When SnAlInGeO6 (R3) is calculated with LAK (remark: doubtful: it includes the strain energy of another functional's geometry), the enthalpy of mixing ΔH_mix from the R3 end members SnIn2GeO6 and SnAl2GeO6 is -26.50 meV/atom.